First-principles data

KScS2 in P-3m1 by DFT-PBEsol -> isotropically averaged refractive index n(λ → ∞) 2.402, birefringence Δn (ne − no) -0.422
HgO in P3_221 by DFT-r2SCAN -> isotropically averaged refractive index n(λ → ∞) 2.315 [observed: HgO (montroydite, Pnma): refractive index 2.5 (at 589 nm)]
MgTiRhGa in F-43m by DFT-PBEsol -> isotropically averaged refractive index n(λ → ∞) 4.839, birefringence Δn (ne − no) 0.000
KRhO2 in P6_3/mmc by DFT-PBEsol -> isotropically averaged refractive index n(λ → ∞) 2.602